First-principles data

With rev-vdW-DF2, we obtain for the fragmentation of surface-bound CH3NC(CH2)NCH3 into CH3NCNCH3 and CH2 adsorbates on Si-terminated CoSi2(111) after preadsorption of 5.4 × 10¹⁴ Cl atoms/cm² (1.12 nm² of surface per periodic cell) (remark: not checked against measurements; the surface itself rearranges; the layer rearranges into a lower form than its reference; the layer has a lower arrangement that the search missed) a reaction energy for separately adsorbed reactants and products of -0.11 eV.

Calculations on H2* + F* → HF* + H* on Mo(321) (10.8 F/nm² precoverage) (1.11 nm² of surface per periodic cell) with RPBE//rev-vdW-DF2 (remark: not checked against measurements) yield a reaction energy for separately adsorbed reactants and products of 0.10 eV.

Calculations on the etch step (*Ge)(*GeH)GeCl2 + HCl(g) → (*Ge)GeCl3 + *GeH2 (HCl breaking the Ge-Ge chain bond; once the site has reacted with 1 HCl) on Ge(110), with one H on each top Ge atom (1.36 nm² cell) with r2SCAN+rVV10 (remark: not checked against measurements; other bonds change too) yield an energy change on forming the product from the separated reactants of 0.07 eV.

Calculations on the ligand transfer O* + SO2Cl2 → O-SO2Cl* + Cl*, which hands Cl to a top Al atom (originally bonded to 3 O) on pristine α-Al2O3(0001) (simulation cell with a 1.37 nm² cross-section parallel to the surface) with r2SCAN+rVV10 (remark: not checked against measurements; includes a rearrangement of the surface) yield an energy of the product relative to the separated reactants of -2.67 eV.

With rev-vdW-DF2, we obtain for the reaction Ni(CH3N(CH3)CH2C(CH3)O)(dmap)* → Ni(dmap)* + CH3N(CH3)CH2C(CH3)O* on Ni/Si-terminated NiSi(010) (axes b < a < c) (dmap: 1-dimethylamino-2-propoxide) (remark: this method puts whole depositions too far uphill) a reaction energy for separately adsorbed reactants and products of -2.19 eV.

With RPBE//r2SCAN+rVV10, we obtain for the reaction NH2* + MeOH → OMe* + NH3 (surface group's replacement) on amorphous Si2N2O with 1.7 NH2, 3.4 OH and 3.4 NH per nm² (calculated in a cell of 1.18 square nanometers) (remark: not checked against measurements; one patch of a glass that a learned potential made) a reaction energy from separated reactants to separated products at the most favorable site found of -0.44 eV.

With RPBE//rev-vdW-DF2, we obtain for the forward step from cyclo[CCHCH2CH2CHCHCHCH]* to cyclo[CCHCH2CHCHCHCHCH]* + H* on the Al/Cu-terminated (101) surface of θ-CuAl2 (remark: not checked against measurements) a reaction energy for separately adsorbed reactants and products of 0.27 eV.

With r2SCAN+rVV10//rev-vdW-DF2, we obtain for the bimolecular surface reaction of Al(CH3)3 and WBr5 adsorbates to Al(CH3)3Br and WBr4 adsorbates on the (110) face of tungsten (remark: this method puts whole depositions too far uphill; a bond is so stretched that an adsorbate may be little more than its pieces) a reaction energy for separately adsorbed reactants and products of -1.23 eV.

With r2SCAN on r2SCAN+rVV10 geometries, we obtain for the reaction B-O + CH3OH → B-OCH3 + H-O of one molecule with one B-O bond in borophosphosilicate glass with three B and two P to 14 Si (modelled as Si28B6P4O75) (at one 1.35 Å bond picked for a low product, with the attacked B bonded to 3 O, and the leaving O to 1 B and 1 Si at an angle of 155° to the bond) (remark: the same calculation in r2SCAN+rVV10 missed its lab check on reaction energies; the glass is a bond-switching model; other bonds change too) an energy of reaction from the separated gas molecule and glass, negative when energetically favored of -0.55 eV.

With optB88-vdW//rev-vdW-DF2, we obtain for Al(CH3)3I(ads) → Al(CH3)2I(ads) + CH3(ads) on η2-phase CuAl(001), Al/Cu-terminated, Miller indices referred to axes b < c < a (remark: this method puts whole depositions too far uphill) a reaction energy for separately adsorbed reactants and products of -0.75 eV.

Calculations on the reaction Ta-N + H2 → Ta-H + H-N of one molecule with one Ta-N bond in Ta3N5 in non-crystalline form (site: one bond selected for low TS energy, length: 2.2 Å, attacked Ta neighbours: 6 N, leaving N neighbours: 4 Ta, angles to the bond at N: 96°, 98°, 160°) with rev-vdW-DF2 on r2SCAN+rVV10 geometries (remark: the same calculation in r2SCAN+rVV10 missed its lab check on reaction energies; a learned potential made the glass; other bonds change too; the search is unsure in glasses with a metal; the attacked bond doesn't fully break) yield an energy of reaction from the separated gas molecule and glass, negative when energetically favored of 0.01 eV.

With ωB97M-V//r2SCAN+rVV10, we obtain for the ligand transfer F* + AlCl(CH3)2 → CH3* + AlFCl(CH3), which hands CH3 to a top Sc atom (originally bonded to 5 F; already with 1 CH3 in place of as many F) on fivefold site of ScF3(100) (simulation cell with a 1.62 nm² cross-section parallel to the surface) (remark: not checked against measurements; other bonds change too) a final-state energy before desorption, relative to the separated reactants of -0.40 eV.